Calculated properties

Ag2 Cu3 Fe1 Sn6 in P3m1, No. 156
functional: GGA-PBEsol
average DOS within approximately ±0.4 eV of the Fermi level: 0.527 states/eV per atom
spin polarization near the Fermi level: -28.17 %
largest local spin magnetic moment μ_spin: 1.724 μB

Sc2OS2 in P4/nmm, +2.4% biaxial strain in the (001) plane
functional: HSEsol
calculated E_gap: 0.71 eV

As1 Ni1 V1 in Pnma, No. 62, +3% [100] uniaxial strain, lateral dimensions fixed
functional: PET-MAD-S 1.6 (machine-learned potential)
E(ε) − E(0): 8.121 meV/atom
uniaxial normal stress (compression negative): 6.693 GPa

As1 Er1 Ni1 in F-43m, No. 216
functional: r²SCAN
softest optical mode frequency at q = 0 (negative if unstable): 173.4 cm⁻¹